DFT results

* amorphous HfO2 with 6.7 F per nm², surface F atom (bonded to Hf; accepting an H bond from O; 1.6 Å below the adsorbate-free surface's top heavy atom) beside intact adsorbed iPrOH, coverage 0.84 per nm²: r²SCAN on r²SCAN+rVV10 geometries (remark: one small patch, and a learned potential made the glass; the surface is metastable, as it has a lower form; a bond of the surface opens) ground-state Bader charge of F -0.76 e, Bader charge of F with the core hole (hole charge included) 0.01 e